DFT results

crystal & system & functional & remark & binding energy (positive if bound) relative to 2 separate atoms of interstitial F 5.5 Å into the SnO (Fermi level at the VBM of SnO) [eV] & binding energy (positive if bound) relative to 2 separate atoms of interstitial F 5.5 Å into the SnO (Fermi level at mid-gap of SnO) [eV] & binding energy (positive if bound) relative to 2 separate atoms of interstitial F 5.5 Å into the SnO (Fermi level at the CBM of SnO) [eV] \\
\hline
O vacancy with added 2 F near the interface of amorphous Al2O3 on SnO(001) & d$_{int}$ = 2.7 Å (in SnO, from interface #1) & HSE06+D3(BJ) & one site in one model; includes a wider rearrangement of the stack; a lower state of another sort isn't counted; its depth differs with its charge; not checked against measurements & 1.56 & 2.05 & 2.27 \\